Ba2SrCa (space group Fm-3m) by DFT-r2SCAN -> atomic volume 58 Å^3/atom